With r²SCAN, we obtain for the Σ59 (7-13)[11-2] symmetric tilt grain boundary in CsCl-type NiAl a largest interstitial void radius, measured to the nearest nucleus of 2.10 angstrom.
Calculations on the reaction of [Cr(HO<sub>2</sub>)(H<sub>2</sub>O)<sub>5</sub>]²⁺ with HO<sub>2</sub>⁻ in water to give [Cr(HO<sub>2</sub>)<sub>2</sub>(H<sub>2</sub>O)<sub>4</sub>]⁺ and H<sub>2</sub>O (ligand, in any protonation state: peroxide) with ωB97M-V/C-PCM//B3LYP-D4 with no outer waters (remark: the same calculation in ωB97M-V/SMD missed its lab check) yield a log10 of the association constant at 25 °C of 27.6.
Calculations on free-standing monolayer 1H-WSe2 with two Se vacancies, one in each face and as close as they can be (sheet supercell, N<sub>atoms</sub> = 79) with HSE06+rVV10 on r²SCAN+rVV10 geometries yield an energy of the highest occupied state referenced to the vacuum level of -5.62 eV and a LUMO level (vacuum level = 0) of -3.93 eV.
With HSE06 ΔSCF on r²SCAN+rVV10 geometries, we obtain for a Cl atom (in Cl2Ta; bonded to Ta; accepting an H bond from O) of the adsorbed product of the step O-H* + (O)2TaCl3* → (O)3TaCl2* + HCl (earlier: TaCl5 binds at O-H and loses Cl as HCl, then the grafted group loses Cl as HCl to another O-H) on amorphous SiO2 with 4.1 OH per nm² (coverage 0.69 per nm²) (remark: its lab check passed, but had no case like this; one small patch, and a learned potential made the glass; the surface is metastable, as it has a lower form; the product may have lower forms) a Cl 2p3/2 core-electron binding energy (CEBE) from the adsorbate-free substrate's vacuum level on a scale anchored to one measured line of 205.02 eV.